Formula, Symmetry, Theory, G-modulus [GPa], Elastic modulus [GPa]
CrMg₂O₄, No. 227, r2SCAN, 93, 236